First-principles data

| crystal | space group | functional | net magnetic moment [μB per atom] |
|---|---|---|---|
| Hf6Pd16Ge7 | Fm-3m | LDA | 0.00 |